Computed values

According to r²SCAN, Gd3InN (space group Pm-3m) has a formation energy from the elements of -1.08 eV/atom.